PBE run on monoclinic VHf₂C₃ (space group C2/m), +2% uniaxial strain along [010] finished: density of states N(E) averaged over approximately EF ± 0.4 eV = 0.384 states/eV per atom, total energy per atom referenced to zero strain = 5.982 meV atom⁻¹, uniaxial stress (+ tensile, − compressive) = 8.214 GPa
r2SCAN run on RuCo (space group R-3m) finished: density of states N(E) averaged over approximately EF ± 0.4 eV = 1.098 states/eV per atom, highest spin magnetic moment among all atomic sites = 1.949 μ_B
PBE run on orthorhombic HfGe₂NbO₈ (space group Pmm2) (remark: doubtful) finished: density of states N(E) averaged over approximately EF ± 0.4 eV = 0.204 states/eV per atom
PBE+D3(BJ) run on orthorhombic ScB₅P₆ (space group Amm2) finished: density of states N(E) averaged over approximately EF ± 0.4 eV = 0.239 states/eV per atom
r2SCAN run on trigonal TlAlPt₄P₃I₃ (space group P3m1) finished: density of states N(E) averaged over approximately EF ± 0.4 eV = 0.407 states/eV per atom
rev-vdW-DF2 run on trigonal Pb₃P₂As₄Cl₄ (space group P3m1), at 2 GPa (remark: doubtful) finished: density of states N(E) averaged over approximately EF ± 0.4 eV = 0.182 states/eV per atom
r2SCAN+rVV10 run on TiMo2WTe8 (space group Pmm2), +3% biaxial strain in the (010) plane, other dimensions held finished: density of states N(E) averaged over approximately EF ± 0.4 eV = 0.336 states/eV per atom
AM05 run on orthorhombic NbTa₂CN₂ (space group Amm2) finished: density of states N(E) averaged over approximately EF ± 0.4 eV = 0.236 states/eV per atom
PBE run on trigonal Al₂TaTi (space group P3m1), +1.2% biaxial strain in the (0001) plane (remark: doubtful: the average over energy may be far from the value at the Fermi level itself, and can even change the other way) finished: density of states N(E) averaged over approximately EF ± 0.4 eV = 0.841 states/eV per atom
rev-vdW-DF2 run on trigonal Ti₂SSe₃ (space group P3m1) finished: density of states N(E) averaged over approximately EF ± 0.4 eV = 0.377 states/eV per atom
SCAN run on hexagonal Ir₆ZrBaSi₄ (space group P6/mmm) finished: density of states N(E) averaged over approximately EF ± 0.4 eV = 0.332 states/eV per atom
RPBE run on C14 Laves phase Co₂Ta, spins ferromagnetic finished: density of states N(E) averaged over approximately EF ± 0.4 eV = 1.429 states/eV per atom, degree of spin polarisation around EF = -7.39 %, highest spin magnetic moment among all atomic sites = 0.516 μ_B
LDA run on trigonal VNb₂Ta₃N₆ (space group P3), +2.4% biaxial strain in the (0001) plane finished: density of states N(E) averaged over approximately EF ± 0.4 eV = 0.166 states/eV per atom
vdW-DF-C09 run on orthorhombic P (phosphorus) (space group Cmce), at 2 GPa finished: density of states N(E) averaged over approximately EF ± 0.4 eV = 0.137 states/eV per atom
PBEsol run on cubic Lu₂C₃ (lutetium sesquicarbide) (space group I4̄3d), on the lattice of La2C3 finished: density of states N(E) averaged over approximately EF ± 0.4 eV = 0.361 states/eV per atom
PBEsol run on monoclinic Cu₃AgAs₄S₄ (space group Pm), -3% biaxial strain in the (001) plane finished: density of states N(E) averaged over approximately EF ± 0.4 eV = 0.100 states/eV per atom, total energy per atom referenced to zero strain = 14.34 meV atom⁻¹, average of the two in-plane principal stresses (tension taken as positive) = -3.855 GPa
PBE run on hexagonal Mo₂HfN₃ (space group P6₃/mmc) finished: density of states N(E) averaged over approximately EF ± 0.4 eV = 0.347 states/eV per atom
PBEsol run on trigonal NbSiC₂ (space group P3m1) finished: density of states N(E) averaged over approximately EF ± 0.4 eV = 0.365 states/eV per atom
LDA run on tetragonal Ta₂ZrHfO₈ (space group P4̄m2) (remark: doubtful) finished: density of states N(E) averaged over approximately EF ± 0.4 eV = 0.548 states/eV per atom
PBE run on tetragonal AgMn₃N (space group P4̄m2) finished: density of states N(E) averaged over approximately EF ± 0.4 eV = 0.788 states/eV per atom, highest spin magnetic moment among all atomic sites = 3.198 μ_B [observed: AgMn3N (Pm-3m): ordered moment = 3.1 μB (for Mn)]
PBEsol run on Mg2Cu2SiGeO8 (space group Imm2), +3.6% biaxial strain in the (100) plane, other dimensions held finished: density of states N(E) averaged over approximately EF ± 0.4 eV = 0.330 states/eV per atom, degree of spin polarisation around EF = -71.88 %, highest spin magnetic moment among all atomic sites = 0.575 μ_B, average of the two in-plane principal stresses (tension taken as positive) = 12.84 GPa
vdW-DF-cx run on HfTi3Si8 (space group C222) finished: density of states N(E) averaged over approximately EF ± 0.4 eV = 0.351 states/eV per atom
LDA run on orthorhombic ScB₇P₈ (space group Pmm2) finished: density of states N(E) averaged over approximately EF ± 0.4 eV = 0.170 states/eV per atom
MS2 run on trigonal Sn₃Mg₄SiAs₈ (space group P3m1) finished: density of states N(E) averaged over approximately EF ± 0.4 eV = 0.108 states/eV per atom
rev-vdW-DF2 run on trigonal PtSiCSn (space group P3m1), on the lattice of PbSiCSn (remark: doubtful: a control may not isolate what it is meant to, or may not be quite as described) finished: density of states N(E) averaged over approximately EF ± 0.4 eV = 0.408 states/eV per atom
LAK run on Nb3CS2 (space group P-3m1), at 6 GPa finished: density of states N(E) averaged over approximately EF ± 0.4 eV = 0.608 states/eV per atom
MS2 run on orthorhombic Mo₂ZrHfSi₂ (space group Pmc2₁), -1.6% biaxial strain in the (001) plane finished: density of states N(E) averaged over approximately EF ± 0.4 eV = 0.425 states/eV per atom
GFN1-xTB (tight binding) run on hexagonal NbSSe (space group P6̄m2) finished: density of states N(E) averaged over approximately EF ± 0.4 eV = 1.052 states/eV per atom
PBE run on monoclinic PdMgTe₄ (space group P2₁/c), -1% biaxial strain in the (010) plane finished: density of states N(E) averaged over approximately EF ± 0.4 eV = 0.457 states/eV per atom, total energy per atom referenced to zero strain = 1.162 meV atom⁻¹, average of the two in-plane principal stresses (tension taken as positive) = -0.688 GPa
WC run on Ba5Bi3 (space group P63/mcm), +2% uniaxial strain along [1-100] (remark: doubtful) finished: density of states N(E) averaged over approximately EF ± 0.4 eV = 0.385 states/eV per atom
LDA run on orthorhombic Ni₈Ge₃Si (space group Pmm2) finished: density of states N(E) averaged over approximately EF ± 0.4 eV = 0.559 states/eV per atom
rSCAN run on ZrTaWC3 (space group P-3m1) finished: density of states N(E) averaged over approximately EF ± 0.4 eV = 0.308 states/eV per atom